* α-cristobalite SiO2(101) with 4.9 single silanols per nm², reaction Y-O-H* + ZnEt2 → Y-O-ZnEt* + C2H6 (next cycle's ligand exchange; following O-H* + YCp3 → O-Y(C5H5)2* + CpH and then O-Y(C5H5)2* + H2O → O-Y(C5H5)(OH)* + CpH and then O-Y(C5H5)(OH)* + H2O → O-Y(OH)2* + CpH; the grafted Y is bonded to three O and one OH of the surface), 1.63 nm² cell: HSE06-D3(BJ)//r2SCAN+rVV10 (remark: a surface group had already gained or lost an atom, unlike in the equation; the reference surface relaxed to a lower form; the starting fragment isn't quite the equation's) energy of the slab's lowest unoccupied state relative to the vacuum level after reaction and removal of any gas-phase product -1.28 eV
* Ge(111), with one H on each top Ge atom, etch step (*Ge)SiI3 + HF(g) → *GeH + SiI3F(g) (HF breaking the last Si-Ge back bond), 1.25 nm² cell: r2SCAN+rVV10 (remark: its k-points omit Γ, so the gap may be too wide) slab LUMO energy vs. vacuum after reaction, with any gas-phase product removed -3.20 eV